First-principles data

According to GGA-PBE, the (100) surface of Pt2Si [I4/mmm] (9.8 Å film) (remark: doubtful) has a mean density of states in a window of roughly ±0.2 eV centred on EF of 0.422 states/eV per atom.